Calculated properties

## Pr2Ni2Cd [P4/mbm], (201) surface, ending in Ni over Pr
r²SCAN results
mean in-plane tensile surface stress: 0.7 N/m